We ran ensemble Monte Carlo (on r2SCAN's valleys corrected by HSE06) on KZnAs [P63/mmc] (bands: hse06, direction: fastest, kelvin: 300, field: 100, length: 50) and found that its mean velocity of electrons over their first 50 nm at 100 kV/cm is 4.66 10⁷ cm/s and its electron mobility along the field by Monte Carlo is 1800 cm²/(V s).
When CdGa4Sb4Se [R3m] is calculated with HSE06, the calculated least direct gap is 0.57 eV.
When tetragonal Cd4TeSeS2 [No. 121] is calculated with r2SCAN+rVV10, the bulk modulus is 55 GPa.
We ran r2SCAN on Sr2Ca2As2O [I4/mmm] and found that its density is 4.07 g/cm³, its energy above competing phases is -78 meV/atom and its cohesive energy is 4.32 eV/atom.